Calculated properties

Crystal; Method; Formation energy from the elements [eV atom⁻¹]; experiment
Nb2CP MAX phase; DFT (r2SCAN); -0.89; -
CrB-type ZrSi; DFT (r2SCAN); -0.98; ZrSi (phase not stated): formation enthalpy -35.4 kcal/mol (298 K)